a free-standing (001) film of 10 cation layers cut from rutile (P42/mnm) TiO2, 2×2 cell, with 4 NH3 taken up on each face per 84 Å² cell; LDA on r2SCAN+rVV10 geometries (remark: not checked against measurements; these methods wrongly put other TiO2 phases below rutile); energy above the bulk rutile polymorph (P42/mnm) plus free NH3 at 0 K 124.4 meV per cation